Computed values

According to ωB97M-V/SMD//B3LYP-D4 with no outer waters, the formation of [Ga(C2H8N2)3]³⁺ from [Ga(C2H8N2)2(H2O)2]³⁺ and C2H8N2 in aqueous solution with release of 2 H2O (ligand, in any protonation state: ethylenediamine) (remark: this method missed its lab check; the method's mean absolute error on like measurements is 9.3 log units) has a log10 of the complex formation constant at 25 °C of 14.3 and a standard Gibbs free energy of reaction at 25 °C of -81.7 kJ mol⁻¹. According to r²SCAN-D4/SMD//B3LYP-D4 with no outer waters, Pt(C2H4NO2)(H2O)2+ + C2H4NO2- = Pt(C2H4NO2)2 + 2 H2O (in aqueous solution) (ligand, in any protonation state: glycinate) (remark: the same calculation in ωB97M-V/SMD missed its lab check; the method's mean absolute error on like measurements is 10.1 log units) has a log10 of the complex formation constant at 25 °C of 25.3. According to ωB97M-V/C-PCM//B3LYP-D4 with no outer waters, [Ga(H2O)6]³⁺(aq) + C7H5N2⁻(aq) ⇌ [Ga(C7H6N2)(OH)(H2O)4]²⁺(aq) + H2O (ligand, in any protonation state: benzimidazole) (remark: the same calculation in ωB97M-V/SMD missed its lab check) has a log10 of the complex formation constant at 25 °C of 33.7. At the LC-ωPBE-D3(BJ)/SMD//B3LYP-D4 with no outer waters level, the aqueous equilibrium [Sr(H2O)9]²⁺ + C10H12N2O8⁴⁻ ⇌ [Sr(C10H12N2O8)(H2O)3]²⁻ + 6 H2O (ligand, in any protonation state: ethylenediaminetetraacetate) (remark: the same calculation in ωB97M-V/SMD missed its lab check; the method's mean absolute error on like measurements is 10.4 log units) shows a log10 of the complex formation constant at 25 °C of 27.8. At the ωB97M-V/SMD//B3LYP-D4 with no outer waters level, [In(C2H3O2)2(H2O)4]⁺(aq) + C2H3O2⁻(aq) ⇌ [In(C2H3O2)3(H2O)3](aq) + H2O (ligand, in any protonation state: acetate) (remark: this method missed its lab check; the method's mean absolute error on like measurements is 9.3 log units) shows a log10 of the complex formation constant at 25 °C of 8.7 and a standard Gibbs free energy of reaction at 25 °C of -49.9 kJ mol⁻¹. According to ωB97M-V/SMD//B3LYP-D4 with no outer waters, the aqueous equilibrium [Ce(H2O)8]³⁺ + C4H4O4²⁻ ⇌ [Ce(C4H4O4)(H2O)8]⁺ (ligand, in any protonation state: succinate) (remark: this method missed its lab check; the method's mean absolute error on like measurements is 9.3 log units) has a log10 of the complex formation constant at 25 °C of 14.3 and a standard Gibbs free energy of reaction at 25 °C of -81.4 kJ mol⁻¹. According to r²SCAN-D4/SMD//B3LYP-D4 with 12 explicit outer waters, the aqueous equilibrium [Pd(C3H2O4)(H2O)2] + C3H2O4²⁻ ⇌ [Pd(C3H2O4)2]²⁻ + 2 H2O (ligand, in any protonation state: malonate) (remark: the same calculation in ωB97M-V/SMD missed its lab check; the method's mean absolute error on like measurements is 2.9 log units) has a log10 of the complex formation constant at 25 °C of 5.9. According to ωB97M-V/SMD//B3LYP-D4 with 12 explicit outer waters, the ligand exchange reaction [Pt(C3H4N2)(H2O)3]²⁺ + C3H4N2 → [Pt(C3H4N2)2(H2O)2]²⁺ + H2O in water (ligand, in any protonation state: pyrazole) (remark: this method missed its lab check; the method's mean absolute error on like measurements is 2.5 log units) has a log10 of the complex formation constant at 25 °C of 12.0 and a standard Gibbs free energy of reaction at 25 °C of -68.7 kJ mol⁻¹.